substitutional N on an O site near the amorphous Al2O3/amorphous InGa3Zn2O8 interface, a-InGa3Zn2O8 side, 1.1 Å from interface 1, local coordination 2 Ga + 1 In by TASK (remark: one site in one model; shallow levels aren't counted; includes a wider rearrangement of the stack; a more oxidized form may be more stable; its depth differs with its charge) => stable charge with the Fermi level at the VBM of amorphous InGa3Zn2O8 5 e, stable charge with the Fermi level at the CBM of amorphous InGa3Zn2O8 -1 e
extra O atom at an interstitial site near the amorphous HfO2/amorphous InGa3Zn2O8 interface, distance to interface 1 = 0.7 Å, in a-HfO2, CN(O) = 1 at q = +2, CN(Hf) = 2 and CN(Zn) = 2 at q = -2 by HSE06 (remark: one site in one model; shallow levels aren't counted; includes a wider rearrangement of the stack; its depth differs with its charge) => stable charge with the Fermi level at the VBM of amorphous InGa3Zn2O8 2 e, stable charge with the Fermi level at the CBM of amorphous InGa3Zn2O8 -2 e